## Al1 Au4 Sc1 in F4̄3m
SevenNet-0 (machine-learned potential) results
lowest zone-centre optic mode frequency (negative when imaginary): -76.51 cm^-1

## IrPt2Cu in Pmmm
DFT (PBEsol) results
lowest zone-centre optic mode frequency (negative when imaginary): 98.16 cm^-1

## N3 Sc1 Zr2 in Immm
PET-MAD-S 1.6 (machine-learned potential) results
lowest zone-centre optic mode frequency (negative when imaginary): 172.9 cm^-1

## Sb1 Sc2 Sn1 in R3̄m
DFT (PBEsol) results
lowest zone-centre optic mode frequency (negative when imaginary): 107.6 cm^-1

## Ga1 Ir1 Sr2 in R3m
DFT (PBEsol) results
lowest zone-centre optic mode frequency (negative when imaginary): 75.94 cm^-1
ρab (phonon-limited, 300 K): 29.93 μΩ cm
phonon-induced electrical resistivity in the c direction at 300 K: 40.28 μΩ cm
λep: 0.324
mean free path of electrons at 300 K: 8.164 nm

## Au2 Cu9 Pt1 in P3̄m1
EAM (force field) results
lowest zone-centre optic mode frequency (negative when imaginary): 56.28 cm^-1

## Au3 In1 Sc4 in R3̄m, at 1.5 GPa
PET-OMat-S (machine-learned potential) results
lowest zone-centre optic mode frequency (negative when imaginary): 25.68 cm^-1

## B2 Cr1 Mo1 in Amm2
hybrid DFT (HSE06) results
lowest zone-centre optic mode frequency (negative when imaginary): 239.1 cm^-1

## Ge3 Si3 Sn2 in Cmm2
DFT (r2SCAN) results
lowest zone-centre optic mode frequency (negative when imaginary): 68.99 cm^-1

## Ag1 Al1 Co2 in P3m1, +2% uniaxial strain along [1-100], other dimensions held
SevenNet-l3i5 (machine-learned potential) results
lowest zone-centre optic mode frequency (negative when imaginary): 56.16 cm^-1

## Ba1 Ga1 in R3̄m
DFT (PBEsol) results
lowest zone-centre optic mode frequency (negative when imaginary): 29.78 cm^-1

## Al1 B2 in P6/mmm, +2.4% uniaxial strain along [11-20], other dimensions held
DFT (r2SCAN) results
lowest zone-centre optic mode frequency (negative when imaginary): 270.4 cm^-1

## Mg2 O3 Zn1 in Immm
DFT (PBEsol) results
lowest zone-centre optic mode frequency (negative when imaginary): 159.4 cm^-1
average κL at 300 K: 16.61 W m⁻¹ K⁻¹
orientation-averaged phonon thermal conductivity at 300 K for isotopically pure material: 17.01 W m⁻¹ K⁻¹

## S3 Sn2 in R3̄m
DFT (LDA) results
lowest zone-centre optic mode frequency (negative when imaginary): 62.00 cm^-1

## Ag2Ga2SeSTe2 in P1
hybrid DFT (HSE06) results
lowest zone-centre optic mode frequency (negative when imaginary): 32.60 cm^-1

## Hf1 Te6 Ti1 Zr1 in P312
rVV10 results
lowest zone-centre optic mode frequency (negative when imaginary): 60.84 cm^-1